* nickel molybdenum oxide (Ni$_{2}$Mo$_{3}$O$_{8}$) in P6$_{3}$mc, no. 186, -1% uniaxial strain along [0001]: r²SCAN (remark: doubtful: a label or description may not fit the structure that was computed) mean transverse strain 0.228 %
* M-Nb$_{2}$O$_{5}$, -2% uniaxial strain along [110]: HSE06 mean transverse strain 0.407 %
* In$_{2}$SbAs in P$\bar{4}$m2, no. 115, +1% uniaxial strain along [110]: r²SCAN mean transverse strain -0.362 %
* lead telluride (PbTe) in P6$_{3}$/mmc, no. 194, -1% uniaxial strain along [0001]: HSE06 mean transverse strain 0.399 %
* Mg7MnO8 in P4/mmm, +0.5% uniaxial strain along [110]: r²SCAN mean transverse strain -0.097 %
* wurtzite MgTe in P6$_{3}$mc, no. 186, -3% uniaxial strain along [11-20]: HSE06 mean transverse strain 0.954 %
* intermetallic VZnGa$_{2}$ in I$\bar{4}$m2, no. 119, +2.4% uniaxial strain along [001]: r²SCAN mean transverse strain -0.355 %
* intermetallic W$_{6}$PtRh in P4/mmm, no. 123, -1% uniaxial strain along [001]: r²SCAN mean transverse strain 0.433 %
* lithium niobium oxide (LiNbO$_{2}$) in P6$_{3}$/mmc, no. 194, +3% uniaxial strain along [1-100]: HSE06 mean transverse strain -0.515 %
* Sn$_{2}$PSe$_{2}$ in R$\bar{3}$m, no. 166, +0.8% uniaxial strain along [11-20]: r2SCAN+D3(BJ) mean transverse strain -0.239 %
* SnPtS4 in P-4m2, +1% uniaxial strain along [001]: HSE06 mean transverse strain -0.272 %
* C$_{4}$H$_{3}$N$_{3}$ in Pc, no. 7, +4.5% uniaxial strain along [001]: HSE06+D3 mean transverse strain -1.429 %
* LiAcFeH6 in P3m1, -1.5% uniaxial strain along [0001]: HSE06 mean transverse strain 0.367 %
* bismuth nickel oxide (BiNiO$_{3}$) in R3c, no. 161, -1% uniaxial strain along [0001]: r²SCAN mean transverse strain 0.221 %
* 2H-NbSe$_{2}$, +4.5% uniaxial strain along [1-100]: r2SCAN+D3(BJ) mean transverse strain -1.057 %
* β-InSe, +2% uniaxial strain along [0001]: r2SCAN+D3(BJ) mean transverse strain -0.199 %